Calculated properties

r2SCAN predicts that trigonal Hf2ZrTaFe8(11-21) (P3m1) has an E_surf of 2.69 J/m2. r²SCAN+rVV10 gives rhombohedral HfZrSnO5 (R-3m) a magnetization M of 0.00 μB/atom.